Computed values

| formula | symmetry | method | mean atomic volume [A^3/atom] |
|---|---|---|---|
| NiAg2EuC16N12 | Pm, monoclinic | r2SCAN+rVV10 | 14 |